Calculated properties

BaTi12S16 (Cm) by r2SCAN meta-GGA → Ba 5p orbital occupancy per atom 6.0, occupied Ba 5p band centre relative to E$_F$ -14.98 eV, Ti 3d orbital occupancy per atom 2.9, occupied Ti 3d band centre relative to E$_F$ -2.92 eV, S 3p orbital occupancy per atom 4.7, occupied S 3p band centre relative to E$_F$ -4.79 eV